DFT results

OH-terminated amorphous SiO2 (4.1 OH nm⁻²), reaction O-H* + InMe3 → O-InMe2* + CH4 (InMe3 = trimethylindium) at a full inhibitor layer of (dimethylamino)trimethylsilane (bound by SiMe3(NMe2) + H* → SiC3H9* + C2H7N; 2.8 per nm²), cell footprint 1.45 nm² / r²SCAN+rVV10 (remark: not checked against measurements; one patch of a glass that a learned potential made; the slab has a lower form) / energy of the transition state with respect to the separated reactants 0.57 eV / E_a from the adsorbed state 1.18 eV / TS energy on the inhibited surface relative to that on the uninhibited surface, each at its best site 1.20 eV / reaction energy to the adsorbed products, relative to the separated reactants -0.86 eV / reaction energy including product desorption, relative to the separated reactants -1.14 eV